Simulation summary

Ba$_2$Hf$_2$Si$_3$O$_{12}$ (space group #198)
functional: HSE06
theoretical least direct gap: 6.24 eV
theoretical band gap with spin-orbit coupling: 6.23 eV